monoclinic As6Pt4Sr (C2/c), substitutional tin on the arsenic site (site 2 of 3), 1 in 24; hybrid DFT (HSE06) (remark: doubtful: it includes the strain energy of another functional's geometry); energy of substitution: 1.40 eV
triclinic C6Nb2TaV3 (P-1), substitutional zirconium on the niobium site, 1 in 4; DFT (r2SCAN); energy of substitution: -0.49 eV